{"formula": "Rh5Zn2Zr", "sg": "No. 139", "xc": "r²SCAN", "formation enthalpy [eV per atom]": -0.57}
{"formula": "Cs3Np3S8Zr", "sg": "No. 166", "xc": "HSE", "calculated band gap [eV]": 0.87}